Calculated properties

According to r²SCAN shifted to the HSE06 gap, FrCu3O2 [P-3m1] has a long-wavelength refractive index of 2.05, an optical dielectric constant of 4.21, an optical constant n at 589 nm of 2.19, a double refraction at long wavelengths of 0.295, a birefringence at a wavelength of 589 nm of 0.414 and a lowest photon energy with direct absorption coefficient α_dir ≥ 1 μm⁻¹ of 2.75 eV.
At the HSE06 level, C4Fe3O12Pb [C2, No. 5] shows a computed bandgap of 3.7 eV.
At the r²SCAN level, AlGeLa2Pt6 [C2/m, No. 12] shows a modulus of the aluminum nuclear quadrupole coupling e²Qq/h of 12.9 MHz, a highest ν_NQR(Al) of 3.83 MHz, a Ge-site Vzz of -8.54 ×10²¹ V/m², a quadrupole asymmetry parameter for germanium of 0.09, a modulus of the germanium nuclear quadrupole coupling e²Qq/h of 40.5 MHz and a highest ν_NQR(Ge) of 6.74 MHz.
According to r²SCAN, AuLa4O7 [C2/m, No. 12] has a cell volume per atom of 16 A^3/atom.
According to r²SCAN, Rh6Zn5Ge [Cmmm] has an unscreened Drude ħω_p of 5.97 eV, a minimum unscreened ħω_p over polarizations of 5.70 eV, a lowest plasmon frequency of 19.18 eV, a solar absorptance αs (opaque) of 40 %, a luminous transmittance T_lum for a 10 nm thin film of 27 % and a spectral width of the indefinite-permittivity range of 0.00 eV.
At the r²SCAN level, Fe3In2La12 [I4/mmm, No. 139] shows an enthalpy of formation of -0.1 eV per atom.
At the r²SCAN level, Sc2Mn4Si3C3 [C2/c] shows a cell volume per atom of 12 A^3/atom.
According to r²SCAN, BaO8PtS2 [C2/m, No. 12] has a modulus of the sulfur nuclear quadrupole coupling e²Qq/h of 4.97 MHz and a highest ν_NQR(S) of 2.59 MHz.
At the r²SCAN+rVV10 level, Cl9Mg2PuRb3 [P-3m1, No. 164] shows an enthalpy of formation of -2.3 eV per atom.
At the r²SCAN level, CrMn2SnN [P4/mmm] shows an average Bader volume of Cr of 11.7 Å^3, an average Bader volume of Mn of 11.6 Å^3, an average Bader volume of Sn of 23.9 Å^3 and an average Bader volume of N of 10.6 Å^3.
At the r²SCAN+U level, FeLa2O5 [Pnma, No. 62] shows a magnetic moment on the iron atom of 3.24 Bohr magnetons.
At the r²SCAN level, MgHf2Rh4Zn [R-3m] shows a density of states at the Fermi energy of 0.17 per eV per atom.